Calculated properties

compound  case  method  e²qQ/h for ²⁵Mg [MHz]  site spin magnetisation (Voronoi-cell integration) [electrons]
MgO  substitutional Os impurity at the Mg site, charge -1, spin 1/2, about D4h symmetry, nucleus: Mg with 6 O at 1.90 to 2.13 Å, 4.33 Å from the atom with the most spin, mean of 2 alike  DD-PBE0 on HSE06 geometries  -13.0  0.010
alpha-Al2O3  defect pair of a substitutional Mg impurity at the Al site and a substitutional Mg impurity at the Al site, charge 0, spin 1, about Ci symmetry, nucleus: Mg with 6 O at 1.90 to 2.25 Å, part of the defect, 2.01 Å from the atom with the most spin, mean of 2 alike  r2SCAN on HSE06 geometries  -6.98  0.001